DFT results

- YThB5 (P21/c): r2SCAN, quasi-harmonic to first order αV/3 at room temperature (r2SCAN) 5.3 ×10⁻⁶ K⁻¹, average linear thermal expansion coefficient from 300 to 1000 K calculated with r2SCAN 7.1 ×10⁻⁶ K⁻¹, Grüneisen γ (300 K, r²SCAN) 1.07, (∂P/∂T)_V at room temperature (r2SCAN) 2.19 MPa/K
- NOP (I41/a): r2SCAN, quasi-harmonic to first order αV/3 at room temperature (r2SCAN) 5.2 ×10⁻⁶ K⁻¹, average linear thermal expansion coefficient from 300 to 1000 K calculated with r2SCAN 7.9 ×10⁻⁶ K⁻¹, Grüneisen γ (300 K, r²SCAN) 0.18, (∂P/∂T)_V at room temperature (r2SCAN) 0.26 MPa/K
- mattagamite (CoTe2): r2SCAN, quasi-harmonic to first order αV/3 at room temperature (r2SCAN) 12.6 ×10⁻⁶ K⁻¹, average linear thermal expansion coefficient from 300 to 1000 K calculated with r2SCAN 13.0 ×10⁻⁶ K⁻¹, Grüneisen γ (300 K, r²SCAN) 1.56, (∂P/∂T)_V at room temperature (r2SCAN) 2.78 MPa/K
- Mn2TiSi (Fm-3m): r2SCAN, quasi-harmonic to first order αV/3 at room temperature (r2SCAN) 10.7 ×10⁻⁶ K⁻¹, average linear thermal expansion coefficient from 300 to 1000 K calculated with r2SCAN 11.8 ×10⁻⁶ K⁻¹, Grüneisen γ (300 K, r²SCAN) 2.17, (∂P/∂T)_V at room temperature (r2SCAN) 6.75 MPa/K
- Ba6Mg23Si (Fm-3m): r2SCAN, quasi-harmonic to first order αV/3 at room temperature (r2SCAN) 20.4 ×10⁻⁶ K⁻¹, Grüneisen γ (300 K, r²SCAN) 1.21, (∂P/∂T)_V at room temperature (r2SCAN) 1.62 MPa/K
- BHf2PtRh5 (P4/mmm): r2SCAN, quasi-harmonic to first order αV/3 at room temperature (r2SCAN) 7.7 ×10⁻⁶ K⁻¹, average linear thermal expansion coefficient from 300 to 1000 K calculated with r2SCAN 8.2 ×10⁻⁶ K⁻¹, Grüneisen γ (300 K, r²SCAN) 2.09, (∂P/∂T)_V at room temperature (r2SCAN) 5.54 MPa/K
- NiZn2 (Pnma): r2SCAN, quasi-harmonic to first order αV/3 at room temperature (r2SCAN) 16.5 ×10⁻⁶ K⁻¹, average linear thermal expansion coefficient from 300 to 1000 K calculated with r2SCAN 17.2 ×10⁻⁶ K⁻¹, Grüneisen γ (300 K, r²SCAN) 2.11, (∂P/∂T)_V at room temperature (r2SCAN) 6.80 MPa/K
- Th6Mn23-type Fe23Zr6: r2SCAN, quasi-harmonic to first order αV/3 at room temperature (r2SCAN) 9.4 ×10⁻⁶ K⁻¹, average linear thermal expansion coefficient from 300 to 1000 K calculated with r2SCAN 10.2 ×10⁻⁶ K⁻¹, Grüneisen γ (300 K, r²SCAN) 1.43, (∂P/∂T)_V at room temperature (r2SCAN) 3.93 MPa/K
- L12 CrNi3: r2SCAN, quasi-harmonic to first order αV/3 at room temperature (r2SCAN) 11.5 ×10⁻⁶ K⁻¹, average linear thermal expansion coefficient from 300 to 1000 K calculated with r2SCAN 12.4 ×10⁻⁶ K⁻¹, Grüneisen γ (300 K, r²SCAN) 1.81, (∂P/∂T)_V at room temperature (r2SCAN) 6.43 MPa/K
- copper metaborate B2CuO4: r2SCAN, quasi-harmonic to first order αV/3 at room temperature (r2SCAN) 3.5 ×10⁻⁶ K⁻¹, average linear thermal expansion coefficient from 300 to 1000 K calculated with r2SCAN 5.6 ×10⁻⁶ K⁻¹, Grüneisen γ (300 K, r²SCAN) 0.77, (∂P/∂T)_V at room temperature (r2SCAN) 1.90 MPa/K
- ZnSc2S4 (Fd-3m): r2SCAN, quasi-harmonic to first order αV/3 at room temperature (r2SCAN) 8.5 ×10⁻⁶ K⁻¹, average linear thermal expansion coefficient from 300 to 1000 K calculated with r2SCAN 9.3 ×10⁻⁶ K⁻¹, Grüneisen γ (300 K, r²SCAN) 1.14, (∂P/∂T)_V at room temperature (r2SCAN) 2.06 MPa/K
- B2CrO6Sc (R-3): r2SCAN, quasi-harmonic to first order αV/3 at room temperature (r2SCAN) 4.7 ×10⁻⁶ K⁻¹, average linear thermal expansion coefficient from 300 to 1000 K calculated with r2SCAN 6.2 ×10⁻⁶ K⁻¹, Grüneisen γ (300 K, r²SCAN) 0.96, (∂P/∂T)_V at room temperature (r2SCAN) 2.59 MPa/K
- MgNiO2 (R-3m): r2SCAN, quasi-harmonic to first order αV/3 at room temperature (r2SCAN) 10.0 ×10⁻⁶ K⁻¹, average linear thermal expansion coefficient from 300 to 1000 K calculated with r2SCAN 11.9 ×10⁻⁶ K⁻¹, Grüneisen γ (300 K, r²SCAN) 1.58, (∂P/∂T)_V at room temperature (r2SCAN) 5.51 MPa/K
- CuLaO2 (P63/mmc): r2SCAN, quasi-harmonic to first order αV/3 at room temperature (r2SCAN) 3.5 ×10⁻⁶ K⁻¹, average linear thermal expansion coefficient from 300 to 1000 K calculated with r2SCAN 4.4 ×10⁻⁶ K⁻¹, Grüneisen γ (300 K, r²SCAN) 0.57, (∂P/∂T)_V at room temperature (r2SCAN) 1.09 MPa/K
- FeSi-type MnSi: r2SCAN, quasi-harmonic to first order αV/3 at room temperature (r2SCAN) 9.4 ×10⁻⁶ K⁻¹, average linear thermal expansion coefficient from 300 to 1000 K calculated with r2SCAN 10.4 ×10⁻⁶ K⁻¹, Grüneisen γ (300 K, r²SCAN) 1.61, (∂P/∂T)_V at room temperature (r2SCAN) 4.89 MPa/K
- InAlO3 (P63/mmc): r2SCAN+rVV10, quasi-harmonic to first order αV/3 at room temperature (r2SCAN) 5.0 ×10⁻⁶ K⁻¹, average linear thermal expansion coefficient from 300 to 1000 K calculated with r2SCAN 6.7 ×10⁻⁶ K⁻¹, Grüneisen γ (300 K, r²SCAN) 1.13, (∂P/∂T)_V at room temperature (r2SCAN) 3.11 MPa/K
- GeNb4Ni (I422): r2SCAN, quasi-harmonic to first order αV/3 at room temperature (r2SCAN) 6.8 ×10⁻⁶ K⁻¹, average linear thermal expansion coefficient from 300 to 1000 K calculated with r2SCAN 7.2 ×10⁻⁶ K⁻¹, Grüneisen γ (300 K, r²SCAN) 1.64, (∂P/∂T)_V at room temperature (r2SCAN) 3.96 MPa/K